DFT (LDA) predicts that an I atom occupying a Se lattice site (I_Se) (next to 3 Bi) in Bi2MnSe2Te2 [P1] (1 in 8) (remark: doubtful) has a net spin moment of the cell of 0.021 μB and a largest spin moment on one atom of 4.532 μB.
r2SCAN+rVV10 predicts that a Sb atom occupying a Te lattice site (Sb_Te) (site 1 of 4) in MoTe4W [P21/m] (12.5% Sb) has a density of states within about 0.4 eV of the Fermi level of 0.297 states/eV per atom.
HSE06@PBE gives the Al2AsGaSb2 (11-20) surface [P3m1] (4.3 Å film) a calculated smallest direct gap of 2.102 eV.
DFT-PBEsol predicts that a Sb atom occupying a Cd lattice site (Sb_Cd) (site 2 of 4) in Cd4Se3Te [P3m1] (1 in 16) (remark: doubtful) has a substitution energy of 2.1 eV.
DFT-PBE predicts that the rutile-type O2Rh (100) surface (8.9 Å film) has a work function of 6.3 eV.
DFT-r2SCAN predicts that a Si atom occupying an As lattice site (Si_As) (site 3 of 5) in As5Ga4In2Sb [P3m1] (6.67% Si) (remark: doubtful: the moment doesn't fit the electron count, so bands are partly filled on this k-mesh) has a net spin moment of the cell of 0.556 μB and a largest spin moment on one atom of 0.059 μB.
PBE+D3(BJ) gives a neutral N-site vacancy (V_N) (next to 3 Ga and 1 In) in AlGaInN3 [P3m1] (24-atom cell) (remark: doubtful) a net spin moment of the cell of 0.116 μB and a largest spin moment on one atom of 0.010 μB.
DFT-PBEsol predicts that a neutral Zr-site vacancy (V_Zr) in Hf3N4Zr [Cmmm] (under +0.75% of biaxial strain in the (001) plane ({110} on the underlying cubic axes), 32-atom cell) has a mean outward shift of the defect site's first shell of neighbours of 0.047 Å and a largest shift of a host atom of 0.078 Å.